Simulation summary

Ga4TeSe3 (Cm)
functional: PBE+D3(BJ)
volume: 25.9 Å³/atom

lanthanum ditelluride(1 0 0) slab (Pma2), 6.8 Å thick film
functional: MS2
remark: doubtful: it includes the strain energy of another functional's geometry
surface energy: 0.80 J/m2

InAlS<sub>3</sub> (Cm), 2D slab, 2L
functional: HSE06@PBE
remark: doubtful
electron affinity: 5.13 eV

MoNbAs2 (P-3m1), (10-10) surface, 14.4 Å film
functional: PET-MAD-S 1.6 (machine-learned potential)
surface energy: 1.44 J/m2

aluminum(0 0 1) slab, 4.0 Å thick film
functional: SevenNet-l3i5 (machine-learned potential)
surface energy: 0.91 J/m2
lab value: Al (Fm-3m): mean surface energy 1.08 J/m² (solid at melting point)

Ga<sub>3</sub>Sc<sub>2</sub>AlP<sub>5</sub>N (P31m)
functional: r²SCAN+rVV10
remark: doubtful: it includes the strain energy of another functional's geometry
formation energy: -0.61 eV/atom

ordered InSe<sub>0.5</sub>S<sub>0.5</sub> (P3m1), 2D slab, 2L
functional: HSE06@PBE
calculated smallest direct gap: 1.851 eV

YAl<sub>2</sub>N<sub>3</sub>(1 1 0) slab (Cmc2<sub>1</sub>), 5.0 Å thick film
functional: HSE06@PBE
ionization energy: 4.22 eV